DFT results

According to r2SCAN meta-GGA, Pt_Si in 3C-SiC (remark: the spin is unsure) has a unpaired electrons (charge +2) of 0.0, a unpaired electrons (charge +1) of 1, a unpaired electrons (charge -1) of 3, a local moment on the Pt atom (charge +1, in its PAW sphere) of 0.30 μB and a local moment on the Pt atom (charge -1, in its PAW sphere) of 0.91 μB.
At the RPBE on rescaled rev-vdW-DF2 geometries level, subsurface interstitial H in stepped Mo(321) (weakest-bound H at 14.4 atoms/nm² (8/cell), most stable subsurface site at depth ≤ 2.15 Å, others still adsorbed) (remark: the same calculation in rev-vdW-DF2 missed its lab check on pure metals) shows an energy relative to H on the surface of 0.80 eV.
At the r²SCAN-D4//ωB97X-D3(BJ) level, the fragmentation of an isolated Ni(PF3)3 molecule into Ni(PF3)2⁻ and PF3 upon electron attachment (remark: not checked against measurements; the double hybrid and the other functionals disagree) shows a thermochemical threshold energy at 0 K of 0.58 eV.
At the DD-r²SCAN level, Ag on Sn's site in rutile SnO2 (space group P42/mnm) (in its lowest form at each charge) (remark: not checked against measurements) shows a transition level above valence band (0/-1) of 1.88 eV, a pressure coefficient of the transition level's height above the valence band (0/-1) of 29 meV/GPa and a pressure coefficient of the transition level's depth below the conduction band (0/-1) of 24 meV/GPa.
At the r²SCAN with spin–orbit coupling level, Pt3Ga intermetallic (space group I4/mcm, No. 140) (r2SCAN-optimized geometry) (remark: the lattice has imaginary phonons at 295 K in one or more functionals) shows a product ρλ of resistivity and mean free path (constant mean free path, along a) of 12.8 ×10⁻¹⁶ Ω m², a product ρλ of resistivity and mean free path (constant mean free path, along c) of 16.0 ×10⁻¹⁶ Ω m² and a product ρλ of resistivity and mean free path (constant mean free path, from the conductivity's mean over directions) of 13.7 ×10⁻¹⁶ Ω m².
According to DFT (PBEsol), CaPdAl intermetallic (space group Pbcm, No. 57) (relaxed using the r2SCAN functional, c the shortest axis and b the longest) has a ballistic conductance per area (across the (001) plane) of 0.382 ×10¹⁵ S/m², a ballistic conductance per area (across the (100) plane) of 0.234 ×10¹⁵ S/m², a ballistic conductance per area (across the (010) plane) of 0.499 ×10¹⁵ S/m², a ballistic conductance per area (across the (110) plane) of 0.371 ×10¹⁵ S/m², a ballistic conductance per area (across the (101) plane) of 0.320 ×10¹⁵ S/m² and a ballistic conductance per area (across the (011) plane) of 0.415 ×10¹⁵ S/m².
At the r2SCAN meta-GGA level, Si_N in titanium nitride (TiN) (space group Fm-3m, No. 225) shows a Bader charge of Si of -1.19 e, a magnetic moment of Si of 0.0 μB, a relaxation volume of 12.4 Å³ and a shortest Si-Ti distance of 2.28 Å.
At the HSE06 hybrid DFT level, a Ga vacancy near the interface of Al2O3 on GaN(0001) (6.1 Å into the GaN from interface 1 (Ga-face (0001) GaN against Al2O3), site bonded to 4 N) (remark: one site in one model) shows a net spin moment (charge state -1) of 2 μB, a shortest distance across the vacancy, N-N (charge state -1) of 3.41 Å and a largest Hirshfeld spin of one atom, on N (charge state -1) of 0.75 μB.
According to r²SCAN molecular dynamics, one impact of a neutral 50 eV Ar atom on clean (-111) surface of monoclinic HfO2 (incident along the normal, aimed at a point 0.1 Å from the highest atom, which is O, on a line that passes 0.10 Å from O at the top and 1.82 Å from Hf 0.9 Å below the top, slab at 0 K, depths below the host's highest atom, negative above it) (remark: one trajectory, not a mean) has a kinetic energy of the projectile (at 30.8 fs) of 2.15 eV, a kinetic energy of the projectile (at 61.9 fs) of 0.82 eV, a kinetic energy of the projectile (at 90.6 fs) of 1.18 eV, a kinetic energy of the projectile (at 115.9 fs) of 1.39 eV, a kinetic energy of the projectile (at 163.7 fs) of 1.43 eV and a kinetic energy of the projectile (at 189.3 fs) of 1.41 eV.
According to r²SCAN ΔSCF on r²SCAN+rVV10 geometries, a C atom (bonded to 2 N, and to Si of the surface) of intact adsorbed 1,3-dimethylimidazol-2-ylidene on SiO2 (amorphous, dried, strained and exposed Si, free OH: 1.4/nm²) (0.69 nm⁻² coverage) (remark: its lab check passed, but had no case like this; one small patch, and a learned potential made the glass; the surface is metastable, as it has a lower form) has a core-level C 1s binding energy (from the vacuum level of the adsorbate-free surface, calibrated to one measured line) of 292.37 eV.
At the r²SCAN+rVV10 with PBEsol's Born charges and ε∞ level, SrHfO3 in its perovskite form ((110)-oriented film under 0% biaxial strain, space group P-1, pseudocubic axes with a ≤ b, single domain, 0 K, constant strain) (remark: not checked against measurements) shows a lowest principal static permittivity of 25.4, a middle principal static permittivity of 28.3 and a highest principal static permittivity of 29.1.
According to r2SCAN meta-GGA, Hg_Mg in magnesium oxide (MgO) (space group Fm-3m, No. 225) (most favourable atomic arrangement for each defect charge) (remark: one charge would lose its carrier to a band; not checked against measurements) has a transition level above valence band (+2/+1) of -0.04 eV, a pressure coefficient of the transition level's height above the valence band (+2/+1) of -4 meV/GPa and a pressure coefficient of the transition level's depth below the conduction band (+2/+1) of 66 meV/GPa.